DFT results

GFN1-xTB (tight binding) run on 6H-SiC (P63mc), +1.2% biaxial strain in the (11-20) plane finished: electron band mass = 0.60 m0; vs observed: unstrained SiC (6H, P63mc): electron mass 0.69 m_e
DFT (PBE) run on SrPbDySbO6 (F-43m) finished: magnetic moment per atom = 0.50 μB/atom
DFT (PBE) run on Fe5Pt3 (Cmmm), lattice parameters set to Fe5Co3 values finished: magnetic moment per atom = 1.73 μB/atom
WC run on YNbO4 (P2/c) finished: harmonic mean of the directional hole effective masses = 1.701 m0
optB88-vdW run on WTiMo2Te8 (Pmm2) finished: volume per atom = 27.6 Å³/atom
DFT (PBE) run on TiReS2Se2 (P-6m2), -2.25% biaxial strain in the (0001) plane (remark: doubtful) finished: highest spin moment of any atom = 0.000 Bohr magnetons
WC run on WMo5 (C2/m), under biaxial strain of +3% in the (100) plane finished: DOS near EF (about ±0.2 eV) = 0.606 states/eV per atom
DFT (PBEsol) run on Sr2ZrRuO6 (I4/m) finished: volume per atom = 12.8 Å³/atom